DFT results

r²SCAN ΔSCF on r²SCAN+rVV10 geometries predicts that a surface As atom (bonded to 3 Ga, and to Ga of the adsorbate; 0.1 Å below the adsorbate-free surface's top heavy atom) beside intact adsorbed GaMe3 on GaAs(110) (clean surface) (surface coverage 0.74 nm⁻²) (remark: its lab check passed, but had no case like this; at best metastable, as a reacted form is lower) has an As 3d5/2 CLS relative to the substrate component of 0.01 eV, an initial-state component of the As 3d5/2 binding energy shift with respect to the substrate line of -0.11 eV and a final-state (screening) contribution to the As 3d5/2 binding energy shift from the substrate line of 0.12 eV.